LAK on r2SCAN geometries gives a Zn atom (bonded to 4 O; 3.48 Å from the defect) at an O vacancy (charge +2; the missing O was bonded to 1 In, 2 Ga and 1 Zn; nearest metals In at 2.4 Å, Ga at 2.5 Å, Zn at 2.5 Å, Ga at 2.7 Å and Ga at 3.3 Å) in low-density amorphous InGaZnO4 (5.53 g/cm³) (remark: such values missed their lab check; a learned potential made the glass) a ⁶⁷Zn NQCC (C_Q) of 30.6 MHz.

LAK on r2SCAN geometries predicts that a Zn atom (bonded to 4 O; 3.75 Å from the defect) at an O vacancy (charge +2; the missing O was bonded to 2 Ga and 1 Zn; nearest metals Zn at 2.1 Å, Ga at 2.3 Å, Ga at 2.8 Å, Zn at 3.1 Å and In at 3.1 Å) in amorphous oxide with a metal composition of In:Ga:Zn = 2:1:2 (remark: such values missed their lab check; a learned potential made the glass) has a ⁶⁷Zn NQCC (C_Q) of -20.9 MHz.

LAK on r2SCAN geometries gives a Zn atom (bonded to 4 O at 1.88 to 2.04 Å) in amorphous oxide with a metal composition of In:Ga:Zn = 1:3:6 (defect-free, quenched sample 3) (remark: such values missed their lab check; a learned potential made the glass; the sign means little, as η is near 1) a ⁶⁷Zn NQCC (C_Q) of -22.5 MHz.

HSE06 on r2SCAN geometries gives a Zn atom (bonded to 6 O at 2.01 to 2.22 Å) in amorphous oxide with a metal composition of In:Ga:Zn = 2:1:1 (defect-free, quenched sample 2) (remark: such values missed their lab check; a learned potential made the glass) a ⁶⁷Zn NQCC (C_Q) of 14.9 MHz.

HSE06 on r2SCAN geometries gives a Zn atom (bonded to 4 O; 3.81 Å from the defect) at an O vacancy holding two H (charge 0; as two H on metals; the missing O was bonded to 1 Ga and 2 Zn; nearest metals Zn at 1.8 Å, Zn at 1.9 Å, Ga at 2.4 Å, Zn at 3.3 Å and Ga at 3.3 Å) in amorphous oxide with a metal composition of In:Ga:Zn = 1:1:4 (remark: such values missed their lab check; a learned potential made the glass) a ⁶⁷Zn NQCC (C_Q) of 15.2 MHz.

DFT (r2SCAN) predicts that a Zn atom (bonded to 4 O; 3.11 Å from the defect) at an O vacancy holding two H (charge 0; as two H on metals; the missing O was bonded to 1 In and 3 Zn; nearest metals Zn at 2.1 Å, Zn at 2.1 Å, Zn at 2.3 Å, In at 2.3 Å and Zn at 3.2 Å) in a-InZnO (In:Zn = 1:3) (remark: such values missed their lab check; a learned potential made the glass) has a ⁶⁷Zn NQCC (C_Q) of 39.8 MHz and an electric field gradient asymmetry parameter of 0.38.

DFT (r2SCAN) gives a Zn atom (bonded to 4 O; 3.02 Å from the defect) at interstitial H (charge -1; as H on metal; nearest metals Zn at 1.7 Å, Zn at 1.7 Å, Ga at 2.8 Å, Zn at 3.0 Å and In at 3.1 Å) in amorphous oxide with a metal composition of In:Ga:Zn = 5:1:6 (remark: such values missed their lab check; a learned potential made the glass; usually not the lowest form at this charge) a ⁶⁷Zn NQCC (C_Q) of 34.3 MHz and an electric field gradient asymmetry parameter of 0.20.

LAK on r2SCAN geometries gives a Zn atom (bonded to 4 O; 3.11 Å from the defect) at interstitial H (charge -1; as H on metal; nearest metals Ga at 1.6 Å, Zn at 2.0 Å, Zn at 2.8 Å, Zn at 2.9 Å and Zn at 3.1 Å) in amorphous Ga-Zn oxide (Ga:Zn = 1:5) (remark: such values missed their lab check; a learned potential made the glass; usually not the lowest form at this charge; includes a lasting rearrangement of the glass) a ⁶⁷Zn NQCC (C_Q) of 31.0 MHz.

LAK on r2SCAN geometries predicts that a Zn atom (bonded to 4 O at 1.97 to 2.03 Å) in amorphous Ga-Zn oxide (Ga:Zn = 1:1) (defect-free, quenched sample 2) (remark: such values missed their lab check; a learned potential made the glass) has a ⁶⁷Zn NQCC (C_Q) of 11.0 MHz.

LAK on r2SCAN geometries gives a Zn atom (bonded to 4 O; 3.79 Å from the defect) at interstitial H (charge -1; as H on metal; nearest metals Zn at 1.7 Å, In at 1.9 Å, Zn at 2.5 Å, Zn at 3.2 Å and In at 3.3 Å) in a-InZnO (In:Zn = 1:1) (remark: such values missed their lab check; a learned potential made the glass; usually not the lowest form at this charge) a ⁶⁷Zn NQCC (C_Q) of -21.9 MHz.